Calculated properties

Formula	Space group	Case	Theory	Remark	Result
zinc-blende GaAs	F-43m	interstitial N, charge -1, atom: Ga with 1 N at 1.91 Å and 4 As at 2.42 to 2.69 Å, 1.9 Å from the defect	r²SCAN ΔSCF	such values missed their lab check, which had only other elements; one k-point can split like atoms by about 0.3 eV	ΔBE(Ga 2p) vs. defect-free bulk -0.50 eV; Ga 2p BE shift due to initial-state effects, relative to the perfect lattice -0.63 eV; screening contribution to the Ga 2p binding-energy shift with respect to the pristine crystal 0.13 eV
[VF3(H2O)3] in aqueous solution	-	octahedral, triplet	ωB97M-V/SMD//B3LYP-D4 with no outer waters	-	IAO net charge q(V) 1.53 e; mean q_IAO per F ligand -0.66 e; average IAO charge per water ligand 0.15 e; IAO charge on the most positive H 0.436 e; integrated spin density on V 1.93
amorphous InGaZnO4 of low density (5.53 g/cm³)	-	In atom (bonded to 5 O; to 6 O without the defect; 3.33 Å from the defect) at an O vacancy holding one H (charge +1; as H on metal; the missing O was bonded to 2 In and 1 Zn; nearest metals In at 1.9 Å, In at 2.0 Å, In at 3.2 Å, Zn at 3.4 Å and In at 3.4 Å)	DFT-r2SCAN	not checked against measurements; a learned potential made the glass; includes a lasting rearrangement of the glass; without the cell's charged background, about 0.2 eV higher per unit of positive charge; with the core hole its sign may differ	In 1s BE shift (initial state only) vs. mean In BE of the defect-free film 0.40 eV; initial-state In 1s core-level shift (CLS) from the same atom's binding energy in the pristine structure -0.04 eV
bare Mo(110)	-	reaction Ru(EtCp)2 → Ru(EtCp)* + EtCp* (Ru(EtCp)2 = bis(ethylcyclopentadienyl)ruthenium) at a full inhibitor layer of butanal (bound by butanal → C4H7O* + ½ H2; 5.9 per nm²), less one molecule per cell,, 1.54 nm² cell, gas at 10 Pa	transition-state theory on optB88-vdW//r²SCAN+rVV10	not checked against measurements; from a constrained structure, not a true saddle; the inhibitors move aside, over an unknown barrier; with estimated vibrations	log10 of the rate constant from the adsorbed state in s⁻¹ at 250 °C -52.8
single Cu interstitial in amorphous SiO2 containing one OH group for every six Si atoms	-	charge 0, mean over cells	DFT-r2SCAN	the glass is a bond-switching model	Bader charge on the copper (Cu) atom before migration 0.91 e; total magnetisation at the starting point of the migration path 1 μ_B; d_min(Cu–X), X = any atom, migration initial state 1.49 angstrom; network deformation energy of the glass in the initial configuration of the diffusion hop 5.93 eV
gaseous Te(CF3)⁻	-	singlet, anion of: (trifluoromethyl)tellurium	ωB97X-D3(BJ)	-	Te–C distance 2.141 angstrom
polar orthorhombic (Pca21) ZrO2 with Si on 6.25% of the cation sites	-	stress-free, one quasi-random Zr30Si2O64 cell	DFT-r2SCAN	the polar phase is strongly distorted	mean static dielectric constant at fixed strain 27.8; static dielectric tensor component ε11 at fixed strain, with 1 along the long axis a 20.2; εb at fixed strain (static) 30.8; ε33^S (static, polar axis c) 32.4
the Σ5 (310)[001] symmetric tilt grain boundary in rock-salt HfN	-	-	DFT-r2SCAN	not checked against measurements	ideal work of cleavage of the bulk crystal on the GB planes 4.20 J/m^2